formula & system & theory & remark & result \\
\hline
Ir in place of one Ti atom 4.5 Å below the Si-terminated C49-TiSi2(021) surface & axes a < c < b & r2SCAN+rVV10 on rescaled rev-vdW-DF2 geometries & the same calculation in rev-vdW-DF2 missed its lab check on pure metals; the real surface would probably be partly covered by its own adatoms & Ir-for-Ti substitution energy vs. solid iridium and titanium 2.33 eV \\
Hf in place of one Mo atom 3.0 Å below the Mo(100) surface & - & rev-vdW-DF2 & this method missed its lab check on pure metals & Hf-for-Mo substitution energy vs. solid hafnium and molybdenum -0.50 eV; segregation energy E$_{seg}$ with respect to the same type of site at a depth of 4.6 Å (negative if this site is favoured) -0.41 eV \\
Ru(10$\bar{1}$0) with one Ru atom 4.6 Å below the surface replaced by Nb & - & BEEF-vdW on rescaled rev-vdW-DF2 geometries & the same calculation in rev-vdW-DF2 missed its lab check on pure metals & Nb-for-Ru substitution energy vs. solid niobium and ruthenium -0.62 eV \\
substitutional H at a lattice site 2.2 Å below the stepped Rh(211) surface & H at the vacancy edge, cost of creating the vacancy included & RPBE on rescaled rev-vdW-DF2 geometries & the same calculation in rev-vdW-DF2 missed its lab check on pure metals & defect formation energy of substitutional H at Rh site, referenced to gaseous ½ H$_2$ and elemental solid Rh 0.93 eV; segregation energy E$_{seg}$ with respect to the same type of site at a depth of 4.5 Å (negative if this site is favoured) -0.81 eV \\
Pd in place of one Si atom in the top plane of the Co/Si-terminated CoSi(100) surface & - & rev-vdW-DF2 & this method missed its lab check on pure metals; the clean slab may be magnetic & Pd-for-Si substitution energy vs. solid palladium and silicon 1.47 eV \\
Ir in place of one Co atom 1.9 Å below the ferromagnetic Co(0001) surface & - & BEEF-vdW on rescaled rev-vdW-DF2 geometries & the same calculation in rev-vdW-DF2 missed its lab check on pure metals & substitution energy of Ir for Co relative to solid Ir and ferromagnetic bulk Co 0.25 eV; segregation energy E$_{seg}$ with respect to the same type of site at a depth of 4.0 Å (negative if this site is favoured) 0.12 eV \\
substitutional Zr on a top-layer site of the ferromagnetic Ni(100) surface & - & rev-vdW-DF2 & this method missed its lab check on pure metals & substitution energy of Zr for Ni relative to solid Zr and ferromagnetic bulk Ni -1.94 eV; segregation energy E$_{seg}$ with respect to the same type of site at a depth of 5.2 Å (negative if this site is favoured) -0.98 eV \\
Pt in place of one Si atom in the top plane of the Si/Ti-terminated TiSi(210) surface & axes b < c < a & r2SCAN+rVV10 on rescaled rev-vdW-DF2 geometries & the same calculation in rev-vdW-DF2 missed its lab check on pure metals & Pt-for-Si substitution energy vs. solid platinum and silicon 0.69 eV; segregation energy E$_{seg}$ with respect to the same type of site at a depth of 5.0 Å (negative if this site is favoured) 0.27 eV \\